- ZnNi2GeO5 (space group C2): r²SCAN+U heat of formation -1.58 eV atom⁻¹
- Ag7F27Fe3GaO3Zn7 (space group P3, no. 143): r²SCAN shear modulus 25 GPa, Young's modulus (Y) 70 GPa
- GeMn2Ti (space group Fm-3m, no. 225), (110)-oriented surface: r²SCAN+rVV10 γ_surf 1.77 J/m^2
- O7Si2W (space group P4bm, no. 100): r²SCAN+rVV10 heat of formation -2.71 eV atom⁻¹
- Ti3Fe4Ge6 (space group P21/m): PBEsol volume per atom 14.1 Å^3/atom
- Bi2Te5W (space group P1, no. 1): r²SCAN+rVV10 heat of formation -0.17 eV atom⁻¹
- GeSr6 (space group P-3m1, no. 164): r²SCAN total magnetic moment per atom 0.00 μ_B/atom
- Sc2ZrFe4Ru2Sb3 (space group I4/mmm): PBEsol D_calc 9.09 g/cm3, formation energy with respect to competing phases 142 meV/atom, density of states at the Fermi energy 0.42 per eV per atom